Within DFT (r2SCAN), NaGaCr4S8 (F-43m) is found to have a largest atomic magnetic moment of 2.75 μ_B, a magnetization of 0.00 T and an energy by which FM order is favored over the best competing order of -3 meV per magnetic atom. Within hybrid DFT (HSE06), tetragonal BaCo2O4 (barium cobalt oxide) (I4_1/a, No. 88) is found to have a computed minimum direct band gap of 3.00 eV. Sn4O5F6 (Cmmm) was studied in hybrid DFT (HSE06), where its computed minimum direct band gap equals 2.78 eV, its density ρ equals 4.89 g/cm3 and its energy above the convex hull of competing phases equals 138 meV atom⁻¹. Within DFT (r2SCAN), Sc4MgMn (F-43m) is found to have a G of 22 GPa and a Young's modulus of 57 GPa.